| compound | symmetry | theory | E_f [eV atom⁻¹] | expt. |
|---|---|---|---|---|
| Ba2PdZn3As4 | P-4m2 | r²SCAN+rVV10 | -0.79 | - |
| monoclinic ordered Mg0.5Cd0.5In | C2/m, No. 12 | r2SCAN meta-GGA | -0.05 | - |
| tetragonal VAgLi2O4 | I-42m, No. 121 | r²SCAN+rVV10 | -2.11 | - |
| orthorhombic sodium tetrachloroberyllate | Cmcm, No. 63 | DFT (PBE) | -1.68 | Na2BeCl4 (phase not stated): formation enthalpy -1324.2 kJ/mol (298 K) |